{"compound": "CaAg3Ga3", "space_group": "P21/m", "system": "(010) surface, 10.9 Å film", "method": "mBEEF", "vacuum work function [eV]": 3.97}
{"compound": "Mo2Ti", "system": "(110)-oriented film, about 11 Å thick, with Nb for the outermost Ti", "method": "HSE12s+SOC", "vacuum work function [eV]": 4.59}
{"compound": "ordered Sr0.7Ca0.3 (100)", "space_group": "P-1", "system": "11.1 Å film", "method": "PBEsol", "vacuum work function [eV]": 2.54}
{"compound": "Sc4AsTe3 (100)", "space_group": "I4/mmm", "system": "14.2 Å film", "method": "r2SCAN", "vacuum work function [eV]": 3.23}
{"compound": "In2Zr (001)", "space_group": "I41/amd", "system": "6.8 Å film", "method": "MVS", "vacuum work function [eV]": 4.01}
{"compound": "GaPt3Fe (100)", "space_group": "C2/c", "system": "4.4 Å film", "method": "r2SCAN", "vacuum work function [eV]": 4.99}
{"compound": "Pd4PtNb (100)", "space_group": "Cmmm", "system": "7.8 Å film", "method": "OFR2", "vacuum work function [eV]": 4.76}
{"compound": "Ti2NbZn3", "space_group": "P4/mmm", "system": "(110) surface, 6.0 Å film", "method": "HISS+SOC", "vacuum work function [eV]": 3.90}
{"compound": "SnTiZr", "system": "(001)-oriented film, about 8 Å thick (on the ordered crystal's own axes)", "method": "r2SCAN", "remark": "doubtful", "vacuum work function [eV]": 3.37}
{"compound": "Sc6Sb3AsSe2 (010)", "space_group": "C2/m", "system": "5.9 Å film", "method": "r²SCAN+D3(BJ)", "vacuum work function [eV]": 3.80}
{"compound": "InCu2Ag2 (10-11)", "space_group": "R-3m", "system": "10.0 Å film", "method": "HSE06", "vacuum work function [eV]": 3.97}
{"compound": "V3B2 (100)", "space_group": "P4/mbm", "system": "5.7 Å film", "method": "LDA", "vacuum work function [eV]": 4.45}
{"compound": "Hf2S (10-11)", "space_group": "P63/mmc", "system": "11.2 Å film", "method": "PBEsol", "vacuum work function [eV]": 4.14}
{"compound": "Ni4La2P3 (100)", "space_group": "I-4m2", "system": "7.9 Å film", "method": "LDA", "vacuum work function [eV]": 3.89}
{"compound": "GeSbTe3", "system": "As_{Ge} center in a sheet, 25% As", "method": "HLE17", "vacuum work function [eV]": 6.15}
{"compound": "Ag7Al3", "space_group": "Pmm2", "system": "(110) surface, 9.4 Å film", "method": "vdW-DF3-opt2", "vacuum work function [eV]": 4.70}